With r2SCAN, we obtain for MgYSc [P4/nmm] an enthalpy of formation of -0.01 eV atom⁻¹.
Calculations on Na$_2$AlF$_5$ [C2/m] with HSE06 yield a lattice parameter a of 6.480 angstrom, a b-axis lattice constant of 10.19 angstrom, a unit-cell edge length c of 3.619 angstrom, a crystallographic density D$_x$ of 2.813 g/cc, an avg. NN distance r$_{NN}$ of 1.942 angstrom and an average bond length from Al to its 6 closest atoms of 1.806 angstrom.
With r2SCAN, we obtain for CdAl$_4$As$_4$Se (11$\bar{2}$0) [R3m] (film thickness 4.0 Å) an E$_{vac}$ − E$_{CBM}$ of 3.45 eV.
With rMGGAC, we obtain for Y$_3$ZnAl$_2$ (10$\bar{1}$0) [P$\bar{3}$m1] (film thickness 4.4 Å) a workfunction of 3.17 eV.
Calculations on niobium at the titanium position (NbTi) (site 1 of 3) in Ti$_3$TaAl$_8$ [Amm2] (1 of 9 replaced) with r2SCAN yield a DOS within ~0.4 eV of E$_F$ of 0.396 states/eV per atom.
With MACE-MPA-0 (machine-learned potential), we obtain for the (010) surface of Hf3Ti2C5 [Immm] (6.8 Å film) a surface formation energy of 2.03 J/m².
Calculations on copper at the nickel position (CuNi) (site 2 of 3) in Y$_2$Ni$_4$ZnGe$_3$ [C222] (1 of 12 replaced) with PBEsol yield a DOS within ~0.4 eV of E$_F$ of 0.629 states/eV per atom.
Calculations on ordered Ba$_{0.5}$Sr$_{0.5}$TiSn$_2$O$_6$ [I4mm] with PBEsol yield a theoretical E$_{gap}$ of 1.22 eV.
Calculations on La$_3$Zn$_2$Al (110) [P4/mmm] (film thickness 5.2 Å) with optB88-vdW (remark: doubtful) yield a DOS within ~0.2 eV of E$_F$ of 1.061 states/eV per atom.
With r2SCAN, we obtain for Li$_3$AcBi$_2$ (11$\bar{2}$0) [P$\bar{3}$m1] (film thickness 4.8 Å) an E$_{vac}$ − E$_{CBM}$ of 2.73 eV.
Calculations on Ba$_2$C$_2$Cl [C2/c] with r2SCAN (remark: doubtful: the average over energy may be far from the value at the Fermi level itself, and can even change the other way) yield a DOS within ~0.4 eV of E$_F$ of 0.362 states/eV per atom.
With HSE06, we obtain for Ti$_3$TaW$_4$ (100) [Cmm2] (film thickness 6.3 Å) a theoretical E$_{gap}$ of 0.00 eV.
With PBEsol, we obtain for gallium at the silicon position (GaSi) in beta-KSiH$_3$ [Pnma] (1 of 8 replaced) a net spin magnetization integrated over the cell of 1 μB and a largest on-site spin moment of 0.044 μB.
With BEEF-vdW, we obtain for the neutral palladium vacancy (VPd) in Ti$_5$Ru$_4$Pd [P4/mmm] (40-atom simulation cell, with respect to the elemental phases) (remark: doubtful: it includes the strain energy of another functional's geometry) a formation energy of 1.61 eV.
Calculations on LaPdSn (001) [Pnma] (film thickness 15.8 Å) with optB88-vdW yield a DOS within ~0.2 eV of E$_F$ of 0.714 states/eV per atom.
Calculations on ZrS (100) [P4/nmm] (film thickness 8.9 Å) with PBEsol yield a DOS within ~0.2 eV of E$_F$ of 0.655 states/eV per atom.
Calculations on ordered Sc$_2$In$_{0.5}$Al$_{0.25}$Ga$_{0.25}$ [Imm2] with MACE-MPA-0 (machine-learned potential) yield a G$_H$ of 44.03 GPa, an E$_{Hill}$ of 108.6 GPa, a frequency of the highest optical mode at Γ in the computed cell of 254.1 1/cm, a mixing enthalpy with respect to P$\bar{6}$m2 Sc$_4$InAl and P$\bar{6}$m2 Sc$_4$InGa of -0.812 meV/atom, a Poisson's ratio from the Hill-averaged bulk and shear moduli of 0.233 and a longitudinal sound speed in the polycrystalline material of 5.442 km/s.
With rVV10, we obtain for Ti$_2$ZnN (001) [Cmcm] (film thickness 4.1 Å) a DOS within ~0.2 eV of E$_F$ of 0.808 states/eV per atom.
With sX-LDA, we obtain for Ag$_2$CuPS$_4$ [Aem2] a theoretical E$_{gap}$ of 2.18 eV.
With MACE-MPA-0+D3(BJ) (machine-learned potential), we obtain for ordered Si$_{0.5}$Ge$_{0.5}$BiTe$_3$ [P31m] a volume of 32.1 Å³/atom.
With PBEsol, we obtain for the (100) surface of HfNb2Si2 [P4/mbm] (13.6 Å film) a surface formation energy of 2.86 J/m².
With PBEsol, we obtain for Pt2PdSn6 [P-3m1] (remark: without LO-TO splitting) an ω$_{max}$(Γ) of 153 1/cm.
With PET-OMat-S (machine-learned potential), we obtain for B$_5$PAs$_2$Sb$_2$ [Imm2] a Debye temperature from elastic wave velocities of 575.2 K.
With r2SCAN+rVV10, we obtain for vanadium at the titanium position in SnTiO$_3$ [P$\bar{1}$] (1 of 6 replaced) a substitution energy of 2.24 eV.